formula & space group & system & theory & remark & principal ¹⁷O hyperfine value (smallest in size) [MHz] & principal ¹⁷O hyperfine value (middle in size) [MHz] & principal ¹⁷O hyperfine value (largest in size) [MHz] & core-polarization part of the isotropic ¹⁷O hyperfine coupling [MHz] \\
\hline
m-HfO$_{2}$ & - & $\mathrm{N_{i}}$ center, charge 0, spin 1/2, about C1 symmetry, nucleus: O with 4 Hf at 2.16 to 2.25 Å, 2.76 Å from the atom with the most spin & HSE06 & - & -9.35 & -9.39 & -23.3 & 3.54 \\
alpha-Al2O3 & R-3c & interstitial N, charge +1, spin 1, about C1 symmetry, nucleus: O with 4 Al at 1.85 to 2.00 Å, 2.34 Å from the atom with the most spin & HSE06 & a lower, rearranged state exists; the ground state is unsure & -3.77 & -4.23 & -16.1 & 3.01 \\
InGaZnO4 & P2/m & Si on Ga's site next to interstitial O, Ga and Zn ordered in rows, charge 0, spin 1/2, about C1 symmetry, nucleus: O with 2 Ga at 1.86 to 2.10 Å and 2 Zn at 1.93 to 2.01 Å, 4.61 Å from the atom with the most spin & HSE06 & this charge is never the stable one & -4.06 & -4.08 & -16.3 & 3.26 \\
alpha-quartz SiO$_{2}$ & - & $\mathrm{C_{O}}$-$\mathrm{Ge_{Si}}$ associate, charge 0, spin 1, about C1 symmetry, nucleus: O with 2 Si at 1.61 to 1.62 Å, 2.78 Å from the atom with the most spin & HSE06 & - & -0.21 & 0.81 & -6.74 & 2.09 \\
wurtzite ZnO & - & $\mathrm{V_{O}}$-$\mathrm{V_{O}}$ associate, charge +1, spin 1/2, about C1 symmetry, nucleus: O with 4 Zn at 1.93 to 2.00 Å, 3.8 Å from the atom with the most spin & HSE06 & this charge is never the stable one & -14.5 & -14.6 & -25.1 & 2.58 \\
monoclinic ZrO2 & P21/c & Sb on Zr's site, charge 0, spin 1/2, about C1 symmetry, nucleus: O with 3 Zr at 2.15 to 2.23 Å and 1 Sb at 2.30 Å, 2.3 Å from the atom with the most spin & HSE06 & this charge is never the stable one & -74.6 & -74.9 & -133 & 15.4 \\
cubic In$_{2}$O$_{3}$ & - & $\mathrm{Ni_{In}}$ center, charge -1, spin 1, on the In site with 6 O at a mean 2.18 Å, about S6 symmetry, nucleus: O with 3 In at 2.11 to 2.19 Å and 1 Ni at 2.15 Å, 2.15 Å from the atom with the most spin, mean of 6 alike & HSE06 & - & -14.1 & -14.2 & -25.3 & 2.26 \\
β-Ga2O3 & C2/m & interstitial N, charge 0, spin 1/2, about C1 symmetry, nucleus: O with 3 Ga at 1.83 to 1.97 Å, 3.63 Å from the atom with the most spin & HSE06 & - & -6.40 & -6.42 & -12.5 & 1.36 \\
hexagonal La$_{2}$O$_{3}$ & - & $\mathrm{O_{i}}$ center, charge +1, spin 1/2, about Ci symmetry, nucleus: O with 4 La at 2.38 to 2.41 Å and 1 O at 2.60 Å, 2.6 Å from the atom with the most spin, mean of 2 alike & HSE06 & this charge is never the stable one & 0.92 & 1.04 & -15.6 & 4.51 \\
HfZrO4 & Pc & interstitial O, polar orthorhombic phase, Hf and Zr in alternate (001) planes, charge +1, spin 1/2, about C1 symmetry, nucleus: O with 2 Zr at 2.04 to 2.21 Å and 1 Hf at 2.14 Å, 2.45 Å from the atom with the most spin & HSE06 & this charge is never the stable one & 2.03 & 2.37 & -17.5 & 5.26 \\
magnesium oxide MgO & Fm-3m, cubic & $\mathrm{C_{O}}$ center, charge +3, spin 1/2, about Cs symmetry, nucleus: O with 6 Mg at 1.99 to 2.15 Å, 3.94 Å from the atom with the most spin, mean of 2 alike & HSE06 & this charge is never the stable one & -0.39 & -0.49 & -1.76 & 0.24 \\